Computed values

Task: estimate the HSE06 result for interstitial H in a stack of monoclinic HfO2(010) between TiN(001) electrodes with 7.5 more O per nm² (8.4 Å from the electrode's outer plane at interface 1, in the monoclinic HfO2, 9.4×10¹³ per cm²) (remark: one site in one model).
Answer: charge state at the electrode's Fermi level 1 e, number of Bader electrons that the electrode gains from the defect 0.40, length of the H atom's shortest bond, to O 0.980 Å and Bader charge of the H atom 0.60 e